First-principles data

P substituting for one Al atom at a depth of 2.3 Å in Al-terminated θ-CuAl₂(001)
functional: RPBE on rescaled rev-vdW-DF2 geometries
remark: the same calculation in rev-vdW-DF2 missed its lab check on pure metals
E_form(P_Al) with respect to PH₃(g) − 3/2 H₂(g) and solid Al: 0.82 eV
segregation energy E_seg with respect to the same type of site at a depth of 4.7 Å (negative if this site is favoured): 0.02 eV

amorphous multicomponent oxide with In, Ga and Zn cations in a mole ratio of 1:3:2, Zn atom (bonded to 4 O; 2.50 Å from the defect) at interstitial H (charge +1; as a hydroxyl; nearest metals Zn at 2.5 Å, In at 2.7 Å, Zn at 2.8 Å, Ga at 3.0 Å and Zn at 3.0 Å)
functional: LAK on r2SCAN geometries
remark: such values missed their lab check; a learned potential made the glass
⁶⁷Zn NQCC (C_Q): -17.5 MHz

reaction CH3CH2CH2CH* → CH3CH2CH2C* + H* on Si-terminated ZrSi2(021) (axes c < a < b)
functional: rev-vdW-DF2
remark: not checked against measurements
reaction energy with each species adsorbed separately: -0.30 eV

2H-MoSe₂, Hf_Mo defect
functional: G0W0 from r2SCAN + r2SCAN+rVV10 relaxation energies
remark: spin-orbit coupling matters here, and is left out; less sure for a partly filled d or f shell; not converged with the cell's size; not checked against measurements
(-2/-1) level relative to the valence band maximum: 0.70 eV

ferroelectric LiTaO₃, Hf_Li defect
functional: DD-RSH-CAM
remark: this charge state isn't settled
r_min(Hf–O), charge state q = +3: 2.03 Å
Δr(Hf) from the lattice site, q = +3: 0.02 Å
r_min(Hf–O), charge state q = +2: 2.05 Å
Δr(Hf) from the lattice site, q = +2: 0.17 Å

elementary step CNH₂* → CNH* + H* on the Si-terminated (011) surface of PtSi (axes b < a < c)
functional: r2SCAN+rVV10//rev-vdW-DF2
remark: the same calculation in rev-vdW-DF2 missed its lab check; the surface itself rearranges
reaction barrier measured from the adsorbed reactant: 1.01 eV

InGaZnO₄ (amorphous, bare surface), Si atom (in Cl5Si2; bonded to 3 Cl and Si) of reacted Si2Cl6 (split into Cl5Si2 (on O and Zn) and Cl (on Ga)), coverage 0.86 per nm²
functional: r2SCAN on r2SCAN+rVV10 geometries
remark: one small patch, and a learned potential made the glass; other products may be lower
ground-state Bader charge of Si: 1.87 e
final-state partial charge on Si from Bader analysis, including the charge of the core hole: 1.34 e
extra electrons in the adsorbate's Bader volumes with the core hole relative to the ground state (overestimate of charge transfer): 0.16

gas-phase reaction Li(NEtMe) → LiH + MeN=CHMe
functional: r2SCAN-D4//PBE0-D3(BJ)
remark: not checked against measurements; the saddle lies below the separated products
single-step enthalpy barrier at 298 K: 76.0 kJ mol⁻¹

clean Mo(110) surface, reaction MoCl5 → MoCl4* + Cl* at a full inhibitor layer of butyl(dimethylamino)dimethylsilane (bound by SiMe2(nBu)(NMe2) → SiC8H20N* + ½ H2; 2.0 per nm²), less one molecule per cell,, 1.54 nm² cell
functional: optB88-vdW//r2SCAN+rVV10
remark: not checked against measurements; from a constrained structure, not a true saddle; its electronic state is in doubt
saddle-point energy relative to the isolated reactants: -6.21 eV
activation barrier from the adsorbed state: 0.01 eV

gaseous GeCl3(Me-amd), name: trichloro(N,N'-dimethylacetamidinato)germane
functional: binary-encounter-Bethe (BEB) theory on Hartree-Fock orbitals with an ωB97M-V threshold
remark: not checked against measurements
total ionization cross section at an incident electron energy of 70 eV: 25.2 Å²
total ionization cross section at an incident electron energy of 100 eV: 24.5 Å²
total ionization cross section at an incident electron energy of 200 eV: 19.4 Å²
total ionization cross section at an incident electron energy of 500 eV: 11.3 Å²
total ionization cross section at an incident electron energy of 1000 eV: 6.82 Å²

Ti/RuAl(110), CsCl-type substrate, one adsorbed Ti atom per cell, 101 Å² surface cell
functional: r2SCAN
average interfacial Al-Ti bond length (added atoms to substrate): 2.80 Å
average interfacial Ru-Ti bond length (added atoms to substrate): 2.24 Å

amorphous multicomponent oxide with In, Ga and Zn cations in a mole ratio of 1:3:6, Ga atom (bonded to 4 O; 3.19 Å from the defect) at an O vacancy holding one H (charge -1; as H on metal; the missing O was bonded to 1 In, 2 Ga and 1 Zn; nearest metals Ga at 1.7 Å, Ga at 1.7 Å, Zn at 1.9 Å, In at 2.6 Å and Ga at 3.2 Å)
functional: HSE06 on r2SCAN geometries
remark: such values missed their lab check; a learned potential made the glass; metals trap two of the electrons, and in HSE06 such forms are almost never as stable as charge +1
⁷¹Ga NMR quadrupolar coupling parameter C_Q: 10.0 MHz